Computed values

+2% strained Rh(111)
functional: PBE
d-band centre (ε<sub>d</sub>): -1.90 eV
minimum exchange energy with the second layer: 0.00 eV
ORR overpotential: 1.38 V
hydrogen overvoltage: 0.35 V
U<sub>diss</sub>: 0.76 V